KCuMoCl₆ in No. 15 was studied in r2SCAN+U+rVV10, where its electron mass (along b) equals 15 m_e and its electron mass (along [101]) equals 38 m_e.
Within r2SCAN+U, Ra₄Nb₃VO₁₂ in No. 229 is found to have a net moment of 0.10 μB per atom.